Computed values

- Mg₃In₂P₄ (space group C2/c, monoclinic), external pressure of 6 GPa: HSE06 hybrid DFT theoretical minimum direct band gap 1.856 eV